Simulation summary

monoclinic Si3GeO8 (C2)
functional: DFT-PBEsol
average distance from Si to its 4 nearest neighbors: 1.623 angstrom
average distance from Ge to its 4 nearest neighbors: 1.742 angstrom

monoclinic SnSi4 (C2/m)
functional: DFT (r2SCAN)
average distance from Si to its 4 nearest neighbors: 2.426 angstrom

monoclinic SiGe5P8 (Cc)
functional: DFT (r2SCAN)
average distance from Si to its 4 nearest neighbors: 2.260 angstrom
average distance from Ge to its 4 nearest neighbors: 2.341 angstrom

orthorhombic Pt2Sr2Si5Ge (Amm2)
functional: DFT (r2SCAN)
average distance from Si to its 4 nearest neighbors: 2.513 angstrom

monoclinic SiGeS2Se2 (P21)
functional: r2SCAN+D3(BJ)
average distance from Si to its 4 nearest neighbors: 2.207 angstrom
average distance from Ge to its 4 nearest neighbors: 2.297 angstrom

monoclinic Sn2SiN4 (P21/m)
functional: DFT (r2SCAN)
average distance from Si to its 4 nearest neighbors: 1.775 angstrom
average distance from Sn to its 4 nearest neighbors: 2.020 angstrom

monoclinic CaBaSiS4 (P21/m)
functional: DFT (r2SCAN)
average distance from Si to its 4 nearest neighbors: 2.119 angstrom

monoclinic SnSiGe4N8 (Pm)
functional: DFT (r2SCAN)
average distance from Si to its 4 nearest neighbors: 1.787 angstrom
average distance from Ge to its 4 nearest neighbors: 1.845 angstrom

monoclinic SnSi3Ge2N8 (Pm)
functional: DFT (r2SCAN)
average distance from Si to its 4 nearest neighbors: 1.763 angstrom
average distance from Ge to its 4 nearest neighbors: 1.837 angstrom

orthorhombic Ru4Sr2Si3Ge (Amm2)
functional: DFT (r2SCAN)
average distance from Si to its 4 nearest neighbors: 2.355 angstrom

PbSi3Ge8 (P1)
functional: DFT (r2SCAN)
average distance from Si to its 4 nearest neighbors: 2.421 angstrom

Pt2SnSiS2 (P21)
functional: DFT (r2SCAN)
average distance from Si to its 4 nearest neighbors: 2.383 angstrom
average distance from Sn to its 4 nearest neighbors: 2.554 angstrom